formula; symmetry; system; method; remark; result
Co2NbSi2; I4/mmm; +2.4% biaxial strain in the (100) plane; DFT-r2SCAN; -; lowest zone-centre optic mode frequency (negative when imaginary) 137.8 cm^-1
VMo3; Fm-3m; -; MS0; -; "electronic density of states near the Fermi level (within about 0.2 eV) 0.537 states/eV per atom; average electron speed at the Fermi level 6.707 10⁵ m/s"
CoNiGe2Si2; R-3m; -; DFT-r2SCAN; -; "a-axis lattice constant 3.864 angstrom; lattice constant c 19.13 angstrom; ρ_calc 6.426 g/cm3; ⟨dNN⟩ 2.341 angstrom"
In3NbHf2Ti6; Cmmm, #65; -; DFT-r2SCAN; -; "electronic density of states near the Fermi level (within about 0.4 eV) 1.133 states/eV per atom; max. Γ phonon freq. (computed cell) 250.7 cm^-1; ΔE_mix vs. P4/mmm Ti2NbIn and P4/mmm Ti2HfIn 7.625 meV atom⁻¹"
Cu2PdCoN; P4/mmm, #123; -4.5% (001) biaxial strain; DFT-PBEsol; -; "electronic density of states near the Fermi level (within about 0.2 eV) 0.680 states/eV per atom; spin polarization near EF -63.66 %; maximum spin magnetic moment on a single atom 1.297 Bohr magnetons; average of the two in-plane principal stresses (tension taken as positive) -18.88 GPa"
L12 AlNi3; -; +2% uniaxial strain parallel to [001]; vdW-DF2; -; mean atomic volume 12.1 Å³ per atom
NbHf2TiC4; Pmm2, #25; -; DFT-PBEsol; -; "lowest zone-centre optic mode frequency (negative when imaginary) 144.4 cm^-1; electron-phonon coupling constant λ 0.421; conduction-electron mean free path at 300 K 8.028 nm"
Ta5Mo; C2/m; -; PET-OMat-S (machine-learned potential); without LO-TO splitting; highest Γ-point phonon frequency 190 cm^-1
Heusler AlRu2Ti; -; -; DFT-r2SCAN; -; formation enthalpy -0.84 eV per atom
ZrAg3NaSe4; P-43m, #215; -; DFT-r2SCAN; -; "ρ_calc 4.971 g/cm3; ⟨dNN⟩ 2.639 angstrom; a-axis lattice constant 6.314 angstrom; mean distance d_avg of the 5 nearest atoms from the Se site 2.702 angstrom"
MoSiGe; P3212, #153; -; DFT-PBEsol; -; formation enthalpy -0.36 eV per atom
MoW2; Fmmm, #69; -; HISS; -; calculated band gap 0.00 eV
RuSr2BO6; Fm-3m, #225; -; WC; not the ground state; calculated band gap 0.00 eV
ordered In0.5Ga0.5YN2; R3m, #160; +3.6% uniaxial strain parallel to [11-20]; DFT-r2SCAN; -; "lattice constant c 34.66 angstrom; ρ_calc 5.426 g/cm3; ⟨dNN⟩ 2.112 angstrom; distance from gallium to the closest atom in its first coordination shell 1.924 angstrom; longest Ga–neighbour distance in the first coordination sphere 2.177 angstrom; strain averaged over the two transverse directions -1.255 %"
Ga2AlSbAs2; Cm; -; PET-OMAD-S (machine-learned potential); -; mean atomic volume 24.6 Å³ per atom
ordered HgS0.8Te0.2; R3m, #160; -; DFT-PBEsol; -; compression modulus 54 GPa
VNbMgO2F8; Cm, #8; -; PBEsol+DMFT; -; calculated band gap 2.46 eV
PtSnTiS6; R3, #146; -; DFT (LDA); -; electron band mass 1.04 m_0
ZnMg2I6; C2/m, #12; in the Mg2CdI6 lattice; r2SCAN+D3(BJ); -; lowest zone-centre optic mode frequency (negative when imaginary) 34.81 cm^-1
AgFeSr2O6; R-3, #148; -; MVS; -; net magnetic moment μ 0.40 μB per atom
CdSb2PbO6; R3, #146; -; DFT-PBEsol; -; electron band mass 2.88 m_0
W5MoN6; P-62m; -; DFT-r2SCAN; -; "a-axis lattice constant 4.936 angstrom; lattice constant c 5.782 angstrom; ρ_calc 14.96 g/cm3; ⟨dNN⟩ 2.179 angstrom"
ordered Ga2Te0.5Se2.5; P1, #1; -; DFT-r2SCAN; -; electron band mass 0.17 m_0
stannite ZnCu2GeS4; -; -1.5% (001) biaxial strain; DFT-r2SCAN; -; lowest zone-centre optic mode frequency (negative when imaginary) 82.73 cm^-1